PBEsol+DMFT gives RuCo2Ni (space group Cm) (at 4 GPa) a maximum PM-phase persistent d-shell moment of 0.564 μ_B, a largest equal-time local magnetic moment of any d shell of 1.574 μ_B and an effective mass enhancement of 1.797.
PBEsol+DMFT predicts that Fe₃Co₂Ni₇ (space group No. 5) has a maximum PM-phase persistent d-shell moment of 2.428 μ_B and a largest equal-time local magnetic moment of any d shell of 2.690 μ_B.
PBEsol+DMFT predicts that Fe₇Cu (space group No. 225) has a maximum PM-phase persistent d-shell moment of 1.875 μ_B, a largest equal-time local magnetic moment of any d shell of 2.430 μ_B and an effective mass enhancement of 4.794.
PBEsol+DMFT gives CaMn₂NbO₆ (space group No. 1) a maximum PM-phase persistent d-shell moment of 4.815 μ_B and a largest equal-time local magnetic moment of any d shell of 4.834 μ_B.
PBEsol+DMFT predicts that WTi₂IrO₈ (space group No. 35) (uniaxial strain ∥ [001]: +1.5%) has a maximum PM-phase persistent d-shell moment of 0.077 μ_B, a largest equal-time local magnetic moment of any d shell of 1.171 μ_B and an effective mass enhancement of 1.019.
PBEsol+DMFT predicts that TiNb₂Mo₃ (space group No. 65) (biaxial ε∥ = +1.5%, (010) plane) has a maximum PM-phase persistent d-shell moment of 0.128 μ_B, a largest equal-time local magnetic moment of any d shell of 1.771 μ_B and an effective mass enhancement of 1.125.
PBEsol+DMFT predicts that V₄N (space group No. 221) has a maximum PM-phase persistent d-shell moment of 0.471 μ_B, a largest equal-time local magnetic moment of any d shell of 2.029 μ_B and an effective mass enhancement of 1.413.
PBEsol+DMFT predicts that HfVS₄ (space group No. 164) has a maximum PM-phase persistent d-shell moment of 0.887 μ_B, a largest equal-time local magnetic moment of any d shell of 1.907 μ_B and an effective mass enhancement of 1.797.
PBEsol+DMFT gives Fe5CoRh2 (space group P42/mmc) a maximum PM-phase persistent d-shell moment of 2.472 μ_B and a largest equal-time local magnetic moment of any d shell of 2.727 μ_B.
PBEsol+DMFT predicts that TiZnGa (space group No. 194) has a maximum PM-phase persistent d-shell moment of 0.121 μ_B, a largest equal-time local magnetic moment of any d shell of 1.698 μ_B and an effective mass enhancement of 1.203.
PBEsol+DMFT predicts that NbMn8Ni3 (space group P3m1) has a maximum PM-phase persistent d-shell moment of 0.684 μ_B, a largest equal-time local magnetic moment of any d shell of 2.122 μ_B and an effective mass enhancement of 1.698.
PBEsol+DMFT predicts that Ta5WCo4 (space group P4/mmm) has a maximum PM-phase persistent d-shell moment of 0.459 μ_B, a largest equal-time local magnetic moment of any d shell of 1.514 μ_B and an effective mass enhancement of 1.461.
PBEsol+DMFT predicts that L10 titanium aluminide has a maximum PM-phase persistent d-shell moment of 0.309 μ_B, a largest equal-time local magnetic moment of any d shell of 1.660 μ_B and an effective mass enhancement of 1.301.
PBEsol+DMFT predicts that Ni₈N (space group No. 225) (uniaxial strain ∥ [001]: +1%) has a maximum PM-phase persistent d-shell moment of 0.564 μ_B, a largest equal-time local magnetic moment of any d shell of 1.060 μ_B and an effective mass enhancement of 2.418.
PBEsol+DMFT predicts that Ni₂AgS₄ (space group No. 10) (in the unit cell of Pt₂AgS₄) has a maximum PM-phase persistent d-shell moment of 0.201 μ_B, a largest equal-time local magnetic moment of any d shell of 1.134 μ_B and an effective mass enhancement of 1.154.
PBEsol+DMFT predicts that manganese aluminum boride MAB phase (biaxial ε∥ = +1.2%, (001) plane) has a maximum PM-phase persistent d-shell moment of 0.506 μ_B, a largest equal-time local magnetic moment of any d shell of 1.886 μ_B and an effective mass enhancement of 1.657.
PBEsol+DMFT predicts that CoCuAl (space group No. 107) (8 GPa) has a maximum PM-phase persistent d-shell moment of 0.154 μ_B, a largest equal-time local magnetic moment of any d shell of 1.349 μ_B and an effective mass enhancement of 1.330.
PBEsol+DMFT predicts that RhSi (rhodium silicide) (space group No. 12) has a maximum PM-phase persistent d-shell moment of 0.000 μ_B, a largest equal-time local magnetic moment of any d shell of 1.163 μ_B and an effective mass enhancement of 1.067.
PBEsol+DMFT gives NiFe (space group No. 221) a maximum PM-phase persistent d-shell moment of 2.522 μ_B and a largest equal-time local magnetic moment of any d shell of 2.733 μ_B.
PBEsol+DMFT gives TiFe₃Cd₂ (space group No. 123) a maximum PM-phase persistent d-shell moment of 2.229 μ_B and a largest equal-time local magnetic moment of any d shell of 2.490 μ_B.
PBEsol+DMFT predicts that FeCo₂Sn (space group No. 123) (biaxial ε∥ = -0.8%, (001) plane) has a maximum PM-phase persistent d-shell moment of 2.513 μ_B and a largest equal-time local magnetic moment of any d shell of 2.713 μ_B.
PBEsol+DMFT gives Co5NiIn6 (space group Cmmm) a maximum PM-phase persistent d-shell moment of 0.479 μ_B, a largest equal-time local magnetic moment of any d shell of 1.434 μ_B and an effective mass enhancement of 1.894.
PBEsol+DMFT predicts that 2H-niobium disulphide (biaxial ε∥ = +0.75%, (0001) plane) has a maximum PM-phase persistent d-shell moment of 0.258 μ_B, a largest equal-time local magnetic moment of any d shell of 1.692 μ_B and an effective mass enhancement of 1.184.
PBEsol+DMFT gives Ni₅PbAs (space group No. 123) (in the unit cell of Ni₅GeAs) a maximum PM-phase persistent d-shell moment of 0.060 μ_B, a largest equal-time local magnetic moment of any d shell of 0.959 μ_B and an effective mass enhancement of 1.302.